Compound & System & Functional & Remark & Result \\
\hline
amorphous Ga-Zn oxide (Ga:Zn = 5:1) & O atom (bonded to 3 Ga at 1.81 to 1.99 Å), defect-free, quenched sample 8 & r2SCAN with semicore states & such values missed their lab check; a learned potential made the glass & ¹⁷O quadrupole coupling constant (C_Q) 4.42 MHz \\
amorphous multicomponent oxide with In, Ga and Zn cations in a mole ratio of 2:1:3 & O atom (bonded to 1 In and 3 Zn; 2.82 Å from the defect) at an O vacancy (charge +2; the missing O was bonded to 1 In and 3 Zn; nearest metals Zn at 1.9 Å, Zn at 2.1 Å, In at 2.5 Å, Zn at 2.6 Å and Zn at 3.1 Å) & HSE06 on r2SCAN geometries & such values missed their lab check; a learned potential made the glass & ¹⁷O quadrupole coupling constant (C_Q) -1.73 MHz \\
a-In-Ga-O (cation ratio In:Ga = 1:1) & O atom (bonded to 3 In and 1 Ga; 3.62 Å from the defect) at an O vacancy (charge 0; the missing O was bonded to 2 In and 2 Ga; nearest metals Ga at 1.3 Å, In at 1.9 Å, In at 2.2 Å, Ga at 2.6 Å and Ga at 3.6 Å) & LAK on r2SCAN geometries & such values missed their lab check; a learned potential made the glass & ¹⁷O quadrupole coupling constant (C_Q) -3.87 MHz \\
a-In-Zn-O (cation ratio In:Zn = 2:1) & O atom (bonded to 3 In and 1 Zn; 3.23 Å from the defect) at an O vacancy (charge +2; the missing O was bonded to 2 In and 1 Zn; nearest metals In at 2.4 Å, Zn at 2.6 Å, In at 2.8 Å, In at 3.0 Å and In at 3.1 Å) & r2SCAN & such values missed their lab check; a learned potential made the glass & ¹⁷O quadrupole coupling constant (C_Q) 1.99 MHz; quadrupolar asymmetry 0.65 \\
amorphous multicomponent oxide with In, Ga and Zn cations in a mole ratio of 3:1:1 & O atom (bonded to 2 In and 1 Ga at 1.89 to 2.18 Å), quenched structure 5, no defects & LAK on r2SCAN geometries & such values missed their lab check; a learned potential made the glass & ¹⁷O quadrupole coupling constant (C_Q) 3.23 MHz \\
amorphous Ga-Zn oxide (Ga:Zn = 2:1) & O atom (bonded to 2 Ga and 1 Zn; 2.81 Å from the defect) at an O vacancy holding one H (charge -1; as H on metal; the missing O was bonded to 2 Ga and 1 Zn; nearest metals Ga at 1.7 Å, Zn at 2.0 Å, Ga at 2.5 Å, Zn at 3.0 Å and Ga at 3.1 Å) & LAK on r2SCAN geometries & such values missed their lab check; a learned potential made the glass; metals trap two of the electrons & ¹⁷O quadrupole coupling constant (C_Q) 4.86 MHz \\
amorphous In-Ga oxide (In:Ga = 1:5) & O atom (of a hydroxyl; neighbours Ga at 1.90 Å (which has 4 O), Ga at 2.06 Å (5 O); H at 0.977 Å; 0.98 Å from the defect) at interstitial H (charge +1; as a hydroxyl; nearest metals Ga at 2.4 Å, Ga at 2.6 Å, Ga at 2.9 Å, Ga at 2.9 Å and In at 3.1 Å) & HSE06 on r2SCAN geometries & such values missed their lab check; a learned potential made the glass; includes a lasting rearrangement of the glass & ¹⁷O quadrupole coupling constant (C_Q) 6.52 MHz; quadrupolar asymmetry 0.56 \\
a-Ga-Zn-O (cation ratio Ga:Zn = 1:2) & O atom (bonded to 1 Ga and 2 Zn; 3.43 Å from the defect) at interstitial H (charge +1; as a hydroxyl; nearest metals Zn at 2.4 Å, Zn at 2.5 Å, Ga at 2.6 Å, Zn at 2.7 Å and Ga at 3.4 Å) & HSE06 on r2SCAN geometries & such values missed their lab check; a learned potential made the glass; includes a lasting rearrangement of the glass & ¹⁷O quadrupole coupling constant (C_Q) 5.69 MHz \\
amorphous-phase Ga$_{2}$O$_{3}$ & O atom (bonded to 3 Ga at 1.86 to 1.95 Å) (the higher in coupling of 2 such), quenched structure 6, no defects & r2SCAN with semicore states & such values missed their lab check; a learned potential made the glass & ¹⁷O quadrupole coupling constant (C_Q) 6.13 MHz \\
a-Ga-Zn-O (cation ratio Ga:Zn = 1:5) & O atom (bonded to 1 Ga and 3 Zn at 1.87 to 2.09 Å) (the lower in coupling of 2 such), quenched structure 4, no defects & LAK on r2SCAN geometries & such values missed their lab check; a learned potential made the glass & ¹⁷O quadrupole coupling constant (C_Q) 2.13 MHz \\
amorphous multicomponent oxide with In, Ga and Zn cations in a mole ratio of 1:1:2 & O atom (bonded to 2 Ga and 1 Zn; 2.95 Å from the defect) at an O vacancy holding one H (charge -1; as H on metal; the missing O was bonded to 1 In, 1 Ga and 1 Zn; nearest metals Ga at 1.7 Å, In at 2.2 Å, Zn at 2.4 Å, Zn at 3.1 Å and Zn at 3.2 Å) & LAK on r2SCAN geometries & such values missed their lab check; a learned potential made the glass; it may ionize in a larger cell; metals trap two of the electrons, and in HSE06 such forms are almost never as stable as charge +1 & ¹⁷O quadrupole coupling constant (C_Q) 4.15 MHz \\
a-In-Zn-O (cation ratio In:Zn = 1:5) & O atom (bonded to 1 In and 3 Zn at 1.96 to 2.23 Å), quenched structure 3, no defects & r2SCAN with semicore states & such values missed their lab check; a learned potential made the glass & ¹⁷O quadrupole coupling constant (C_Q) -2.81 MHz \\
amorphous multicomponent oxide with In, Ga and Zn cations in a mole ratio of 3:1:2 & O atom (bonded to 3 In and 1 Zn; 3.67 Å from the defect) at interstitial H (charge +1; as a hydroxyl; nearest metals In at 2.4 Å, In at 2.4 Å, Ga at 2.4 Å, Zn at 2.6 Å and Zn at 3.2 Å) & LAK on r2SCAN geometries & such values missed their lab check; a learned potential made the glass & ¹⁷O quadrupole coupling constant (C_Q) -1.99 MHz \\
amorphous multicomponent oxide with In, Ga and Zn cations in a mole ratio of 2:3:1 & O atom (bonded to 3 In; 3.97 Å from the defect) at an O vacancy with one H 2.9 Å away (charge -1; as H on metal; the missing O was bonded to 1 In and 2 Ga; the metals nearest to the vacant site are Ga at 1.4 Å, Ga at 1.6 Å, In at 2.2 Å, Ga at 2.8 Å and Ga at 3.5 Å) & LAK on r2SCAN geometries & such values missed their lab check; a learned potential made the glass; metals trap two of the electrons, and in HSE06 such forms are almost never as stable as charge +1 & ¹⁷O quadrupole coupling constant (C_Q) 4.88 MHz \\
amorphous In-Ga oxide (In:Ga = 2:1) & O atom (bonded to 1 In and 2 Ga; 3.71 Å from the defect) at interstitial H (charge +1; as a hydroxyl; nearest metals Ga at 2.4 Å, In at 2.6 Å, Ga at 2.7 Å, In at 2.7 Å and Ga at 2.8 Å) & HSE06 on r2SCAN geometries & such values missed their lab check; a learned potential made the glass & ¹⁷O quadrupole coupling constant (C_Q) 5.70 MHz \\
amorphous In-Ga-Zn oxide (In:Ga:Zn = 1:2:1) & O atom (bonded to 2 Ga and 2 Zn; 3.65 Å from the defect) at an O vacancy holding one H (charge +1; as H on metal; the missing O was bonded to 1 In, 1 Ga and 1 Zn; nearest metals Ga at 1.8 Å, Zn at 2.3 Å, In at 2.6 Å, Ga at 3.2 Å and Zn at 3.3 Å) & LAK on r2SCAN geometries & such values missed their lab check; a learned potential made the glass & ¹⁷O quadrupole coupling constant (C_Q) -1.99 MHz \\
amorphous InGaZnO4 & O atom (bonded to 2 In, 1 Ga and 1 Zn; 2.53 Å from the defect) at an O vacancy holding one H (charge -1; as H on metal; the missing O was bonded to 2 In and 1 Zn; nearest metals In at 1.8 Å, In at 1.9 Å, Zn at 2.2 Å, Ga at 2.8 Å and Ga at 3.0 Å) & HSE06 on r2SCAN geometries & such values missed their lab check; a learned potential made the glass; the structure isn't a minimum in HSE06; it may ionize in a larger cell; metals trap two of the electrons, and in HSE06 such forms are almost never as stable as charge +1 & ¹⁷O quadrupole coupling constant (C_Q) 2.97 MHz \\
amorphous Ga-Zn oxide (Ga:Zn = 1:1) & O atom (bonded to 2 Ga and 1 Zn; 3.09 Å from the defect) at interstitial H (charge -1; as H on metal; nearest metals Zn at 1.6 Å, Zn at 1.8 Å, Ga at 3.1 Å, Ga at 3.1 Å and Zn at 3.3 Å) & r2SCAN & such values missed their lab check; a learned potential made the glass; usually not the lowest form at this charge & ¹⁷O quadrupole coupling constant (C_Q) 5.30 MHz; quadrupolar asymmetry 0.45 \\
amorphous multicomponent oxide with In, Ga and Zn cations in a mole ratio of 2:1:2 & O atom (bonded to 3 In and 1 Zn; 3.44 Å from the defect) at interstitial H (charge -1; as a hydroxyl; nearest metals Zn at 2.5 Å, In at 2.7 Å, In at 2.8 Å, In at 3.0 Å and Zn at 3.1 Å) & HSE06 on r2SCAN geometries & such values missed their lab check; a learned potential made the glass; metals trap two of the electrons, and in HSE06 such forms are almost never as stable as charge +1; includes a lasting rearrangement of the glass & ¹⁷O quadrupole coupling constant (C_Q) -2.49 MHz \\
amorphous multicomponent oxide with In, Ga and Zn cations in a mole ratio of 5:1:3 & O atom (bonded to 2 In, 1 Ga and 1 Zn at 1.88 to 2.57 Å), quenched structure 5, no defects & LAK on r2SCAN geometries & such values missed their lab check; a learned potential made the glass & ¹⁷O quadrupole coupling constant (C_Q) 3.60 MHz \\
amorphous multicomponent oxide with In, Ga and Zn cations in a mole ratio of 1:3:6 & O atom (bonded to 1 In, 1 Ga and 2 Zn; 3.75 Å from the defect) at interstitial H (charge -1; as a hydroxyl; nearest metals Zn at 2.5 Å, Zn at 2.6 Å, In at 2.7 Å, In at 2.8 Å and In at 3.1 Å) & HSE06 on r2SCAN geometries & such values missed their lab check; a learned potential made the glass; metals trap two of the electrons, and in HSE06 such forms are almost never as stable as charge +1 & ¹⁷O quadrupole coupling constant (C_Q) -1.65 MHz \\
amorphous In-Ga oxide (In:Ga = 3:1) & O atom (neighbours In at 2.10 Å (which has 4 O), In at 2.17 Å (4 O), In at 2.18 Å (6 O), In at 2.25 Å (7 O); 2.7 Å from the defect) at an O vacancy (charge 0; the missing O was bonded to 4 In; nearest metals In at 1.7 Å, In at 2.2 Å, In at 2.4 Å, In at 2.8 Å and In at 3.3 Å) & LAK on r2SCAN geometries & such values missed their lab check; a learned potential made the glass; it may ionize in a larger cell & ¹⁷O quadrupole coupling constant (C_Q) 1.16 MHz; quadrupolar asymmetry 0.60 \\
a-In-Zn-O (cation ratio In:Zn = 1:3) & O atom (bonded to 4 Zn; 3.80 Å from the defect) at interstitial H (charge -1; as a hydroxyl; nearest metals In at 2.6 Å, Zn at 2.7 Å, In at 2.7 Å, Zn at 2.9 Å and Zn at 2.9 Å) & LAK on r2SCAN geometries & such values missed their lab check; a learned potential made the glass; it may ionize in a larger cell; metals trap two of the electrons, and in HSE06 such forms are almost never as stable as charge +1; includes a lasting rearrangement of the glass & ¹⁷O quadrupole coupling constant (C_Q) 2.05 MHz \\
a-In-Zn-O (cation ratio In:Zn = 1:2) & O atom (bonded to 1 In and 3 Zn at 1.96 to 2.11 Å), quenched structure 4, no defects & LAK on r2SCAN geometries & such values missed their lab check; a learned potential made the glass & ¹⁷O quadrupole coupling constant (C_Q) 1.95 MHz \\